Simulation summary

Compound	Case	Functional	Potential energy change at 6.88 fs [eV]	Potential energy change at 15.16 fs [eV]	Potential energy change at 24.16 fs [eV]	Potential energy change at 36.16 fs [eV]	Potential energy change at 51.16 fs [eV]	Potential energy change at 67.66 fs [eV]
Si(111) with an on-top H monolayer (one per top Si) plus an additional 0.9 HF per nm²	recoil ejection of F from the surface, kick along the outward normal to the F atom, which has 1 F-Si bond to the surface and is outermost, 1.15 nm² cell at 0 K, one trajectory after a recoil of 6.616 eV	r2SCAN molecular dynamics	1.59	3.24	4.27	4.98	5.46	5.64